HSE06 gives a substitutional H impurity at the F site in beta-YF3 (occupying Wyckoff position 8d, a site with 3 Y and 8 F contacts averaging 2.55 Å) a r_min(H–F), charge state q = +2 of 1.10 Å, a H displacement from the ideal lattice site, charge state +2 of 1.69 Å, a r_min(H–Y), charge state q = 0 of 2.24 Å, a H displacement from the ideal lattice site, charge state 0 of 0.03 Å, a r_min(H–Y), charge state q = -2 of 2.07 Å and a H displacement from the ideal lattice site, charge state -2 of 0.87 Å.